Computed values

[r²SCAN] LuAlSi in #63 (remark: not checked against measurements): ballistic conductance per unit area across the (001) plane = 0.372 ×10¹⁵ S/m², ballistic conductance per unit area across the (100) plane = 0.528 ×10¹⁵ S/m², ballistic conductance per unit area across the (010) plane = 0.288 ×10¹⁵ S/m², ballistic conductance per unit area across the (110) plane = 0.501 ×10¹⁵ S/m², ballistic conductance per unit area across the (101) plane = 0.472 ×10¹⁵ S/m², ballistic conductance per unit area across the (011) plane = 0.365 ×10¹⁵ S/m²
[GGA-PBEsol] CaAg2 in #74 (remark: not checked against measurements): ballistic conductance per unit area across the (001) plane = 0.481 ×10¹⁵ S/m², ballistic conductance per unit area across the (100) plane = 0.559 ×10¹⁵ S/m², ballistic conductance per unit area across the (010) plane = 0.423 ×10¹⁵ S/m², ballistic conductance per unit area across the (110) plane = 0.553 ×10¹⁵ S/m², ballistic conductance per unit area across the (101) plane = 0.550 ×10¹⁵ S/m², ballistic conductance per unit area across the (011) plane = 0.450 ×10¹⁵ S/m²
[HSE] Nb3B4 in #71 (remark: not checked against measurements): ballistic conductance per unit area across the (001) plane = 0.608 ×10¹⁵ S/m², ballistic conductance per unit area across the (100) plane = 0.801 ×10¹⁵ S/m², ballistic conductance per unit area across the (010) plane = 0.709 ×10¹⁵ S/m², ballistic conductance per unit area across the (110) plane = 0.719 ×10¹⁵ S/m², ballistic conductance per unit area across the (101) plane = 0.794 ×10¹⁵ S/m², ballistic conductance per unit area across the (011) plane = 0.704 ×10¹⁵ S/m²